Simulation summary

Calculations on monoclinic Rb$_{2}$HgCl$_{4}$ (P2$_{1}$/m) with r²SCAN+rVV10 yield a calculated SOC-corrected minimum direct gap of 3.18 eV.
With r2SCAN meta-GGA, we obtain for orthorhombic Ir$_{4}$ZnAl$_{3}$ (Pmmm) a plasma energy of 5.51 eV, a Fermi-surface rms average of v$_{F}$ of 10.6 ×10⁵ m/s, a ρ·λ of 17.5 ×10⁻¹⁶ Ω m², a minimum plasma frequency of 5.26 eV, an ω$_{p}$,max of 5.72 eV and a product of resistivity and electron mean free path along the most favourable axis of 16.0 ×10⁻¹⁶ Ω m².